Tl2Cu3GaSe4 (0 1 0) (space group C222, orthorhombic) / r2SCAN+rVV10 / surface energy: 0.3 J/m²